DFT results

We ran r²SCAN on the (1 0 1) CaMnSb2 surface in P4/nmm (11.9 Å thick film) (remark: not the ground state) and found that its DOS within ~0.2 eV of EF is 0.495 states/eV per atom, its spin polarisation of the electronic states near the Fermi level is 15.26 % and its highest spin magnetic moment among all atomic sites is 3.686 μ_B.
When GdPd2In in Fm-3m is calculated with HISS, the DOS within ~0.2 eV of EF is 0.448 states/eV per atom, the spin polarisation of the electronic states near the Fermi level is -5.71 % and the highest spin magnetic moment among all atomic sites is 7.117 μ_B.